[r2SCAN] Pd2Al (Pnma, #62), Pt on the Pd site (site 2 of 2), 1 in 16: substitution energy E_sub = -0.25 eV
[PET-OMat-S (machine-learned potential)] ZrTi2VN4 (R-3m), C substituting for N (next to 3 Ti and 3 Zr), 1 in 16: substitution energy E_sub = 1.69 eV
[AM05] Ca2MgCu3As4 (P-4m2, #115), Ni on the Cu site (4-fold site), 1 in 12 (remark: doubtful: it includes the strain energy of another functional's geometry): substitution energy E_sub = 0.05 eV
[r2SCAN] ScPd4As2 (P4_2/mnm, #136), Si on the As site, 1 in 8: substitution energy E_sub = -0.57 eV
[HSE06] TaNbMoP3 (P3m1, #156), Te on the P site (next to 3 Nb and 3 Ta), 1 in 12 (remark: doubtful: it includes the strain energy of another functional's geometry): substitution energy E_sub = 2.65 eV
[HSE06] Nb5CrCN5 (Pm), Hf substituting for Nb (site 2 of 5), 1 in 10 (remark: not the ground state; doubtful: it includes the strain energy of another functional's geometry): substitution energy E_sub = -1.04 eV
[r2SCAN] Ca4PdN2 (Cmcm, #63), Sc on the Ca site (4-fold site), 1 in 16: substitution energy E_sub = -0.60 eV
[r2SCAN] infinite-layer SrCuO2 (P4/mmm), Fe substituting for Cu, 1 in 8 (remark: doubtful: the cells may be in different spin or electronic states, so their differences needn't come from the stated change): substitution energy E_sub = -1.87 eV
[r2SCAN] CsRbSn2O3 (R-3m, #166), S on the O site, 1 in 12: substitution energy E_sub = 2.01 eV
[PBEsol] GaAl3As2Sb2 (P3m1), Cd substituting for Ga, 1 in 4: substitution energy E_sub = 0.51 eV
[r2SCAN] ZrPd7As2 (Fmmm, #69), Au on the Pd site (12-fold site), 1 in 21: substitution energy E_sub = 0.68 eV
[HSE06] VNi2Si3 (P-4m2), Nb substituting for V, 1 in 4: substitution energy E_sub = -0.03 eV